Computed values

free pair of neutral zinc and barium atoms, lowest electronic state found, relative to the separate atoms
functional: scalar-relativistic r2SCAN
remark: not checked against measurements
E_int at R = 0.3 Å: 9905.0 eV
E_int at R = 0.35 Å: 6682.1 eV
E_int at R = 0.4 Å: 4674.3 eV
E_int at R = 0.45 Å: 3279.3 eV
E_int at R = 0.5 Å: 2355.2 eV
E_int at R = 0.6 Å: 1311.8 eV

TiSi2 (Fddd), free-standing 1.07 nm thick (001) film, with a the shortest axis and c the longest, 5 atomic layers, 300 K, current along [1-10]
functional: r2SCAN
remark: not checked against measurements; magnetic here, unlike the bulk, perhaps spuriously; functionals differ widely on its moments
Sharvin conductance per width GSh/W at a Fermi-level offset of -0.2 eV: 4.97 G₀/nm
Sharvin conductance per width GSh/W at a Fermi-level offset of -0.1 eV: 4.40 G₀/nm
Sharvin conductance per width GSh/W at a Fermi-level offset of +0.1 eV: 5.78 G₀/nm
Sharvin conductance per width GSh/W at a Fermi-level offset of +0.2 eV: 6.16 G₀/nm